Simulation summary

When Mg_In with added H near the a-HfO2/a-In3GaZn2O8 interface (distance from interface 1 into the amorphous In3GaZn2O8: 3.2 Å) is calculated with HSE06 (remark: one site in one model; not checked against measurements), the energy to release H to an interstitial site 6.3 Å into amorphous In3GaZn2O8, Fermi level at the VBM of amorphous In3GaZn2O8 is -0.40 eV, the E_B, positive when bound, relative to interstitial H 6.3 Å deep in amorphous In3GaZn2O8, E_F at the centre of the amorphous In3GaZn2O8 gap is 0.16 eV and the binding energy (positive if bound) relative to interstitial H 6.3 Å into the amorphous In3GaZn2O8, Fermi level at the CBM of amorphous In3GaZn2O8 is 0.16 eV.